{"formula": "Bi2ScAsSe4Te2", "sg": "Cm, no. 8", "xc": "HSE06+D3(BJ)", "remark": "doubtful: it includes the strain energy of another functional's geometry", "excess enthalpy over a mechanical mixture of Cm ScAs3Se4Te2 and Cm ScBi3Se4Te2 [meV atom⁻¹]": 28.48}
{"formula": "BiScAs2Se4Te2", "sg": "Cm, no. 8", "xc": "LDA", "remark": "doubtful: it includes the strain energy of another functional's geometry", "excess enthalpy over a mechanical mixture of Cm ScAs3Se4Te2 and Cm ScBi3Se4Te2 [meV atom⁻¹]": -8.808}